Computed values

When FeCo2Ni (Pmmm) is calculated with PBEsol, the ΔHf is 0.03 eV/atom.
When BeReN2 (P63/mmc) is calculated with PBEsol, the ΔHf is -0.21 eV/atom.
When W2Re2S7Se (Pm) is calculated with LDA (remark: doubtful: it includes the strain energy of another functional's geometry), the ΔHf is -0.71 eV/atom.
When Ge2BiSb3Se8 (Pm) is calculated with PBEsol, the ΔHf is -0.08 eV/atom.
When W2IrNi (Pmm2) is calculated with PBE, the ΔHf is -0.13 eV/atom.
When AgScPBr (R3m) is calculated with MACE-MPA-0 (machine-learned potential), the ΔHf is -0.98 eV/atom.
We ran PBE+D3(BJ) on ZrTiN2Cl2 (Pmm2) and found that its ΔHf is -1.72 eV/atom.
When PbCd2SSe2 (P-3m1) is calculated with PET-OMAD-S (machine-learned potential), the ΔHf is -0.50 eV/atom.